{"compound": "Y6SiSe3S2", "space_group": "C2/m", "method": "N12", "density of states within about 0.4 eV of the Fermi level [states/eV per atom]": 0.383}
{"compound": "SiSbSe3", "system": "free-standing 2D crystal", "method": "mBEEF", "electron affinity [eV]": 4.38}
{"compound": "Nb5Mo3", "space_group": "P4/mmm", "method": "HSE06", "density of states within about 0.2 eV of the Fermi level [states/eV per atom]": 0.711}
{"compound": "MnFeAl(110) surface", "space_group": "P4/nmm", "system": "7.9 Å thin film", "method": "PBEsol+DMFT", "computed band gap [eV]": 0.00}
{"compound": "molybdenum mononitride", "space_group": "P63/mmc", "system": "Au dopant on a Mo site (site 2 of 2), substituted fraction x = 1/16", "method": "PBEsol", "substitution energy [eV]": 5.63}
{"compound": "Pt2CuAl3", "space_group": "P-4m2", "system": "Ga dopant on an Al site (next to 4 Pt), substituted fraction x = 1/12", "method": "HSE06", "density of states within about 0.4 eV of the Fermi level [states/eV per atom]": 0.319}
{"compound": "Sr2Ga2Al(010) surface", "space_group": "C2/m", "system": "6.9 Å thin film", "method": "PBEsol", "mean distance to the nearest neighbour [Å]": 2.852, "distance between the film's outermost nuclei [Å]": 5.118, "shortest distance between two atoms [Å]": 2.504}
{"compound": "cubic zirconium trialuminide", "system": "neutral vacant Zr site, supercell size: 32 atoms", "method": "LDA", "density of states within about 0.4 eV of the Fermi level [states/eV per atom]": 0.337}
{"compound": "YPtSi", "space_group": "Pnma", "system": "neutral Pt on the Si site, pure-element reservoirs, 24-atom supercell", "method": "HSE06", "remark": "doubtful: it includes the strain energy of another functional's geometry", "formation energy [eV]": 0.41}
{"compound": "W3MoS4Te4", "space_group": "Cm", "system": "sheet, 1 layer", "method": "rVV10", "ionization energy [eV]": 5.16}
{"compound": "Ag2HgGeSe4", "space_group": "I-42m", "system": "(100) surface, 5.9 Å film", "method": "PBEsol", "electron affinity [eV]": 4.52}
{"compound": "Mo3Zn", "space_group": "Pm-3n", "system": "neutral O interstitial, molybdenum-rich, 32 atoms/cell", "method": "PBEsol", "formation energy [eV]": 0.02}
{"compound": "Sr3SeTeS", "space_group": "C2/m", "method": "DD-PBE0", "computed band gap [eV]": 3.01}
{"compound": "BaCrS2(001) surface", "space_group": "P4/nmm", "system": "9.0 Å thin film", "method": "HSE06", "magnetic moment [μB per atom]": 1.00}
{"compound": "Sr2CuGaO3S(100) surface", "space_group": "P4/nmm", "system": "3.8 Å thin film", "method": "r²SCAN", "surface energy [J/m²]": 0.91}
{"compound": "W3SiO8", "space_group": "C222", "method": "PBEsol", "density of states within about 0.4 eV of the Fermi level [states/eV per atom]": 0.294, "energy of mixing from WO2 and SiO2 in the I41/amd structure [meV/atom]": 78.42}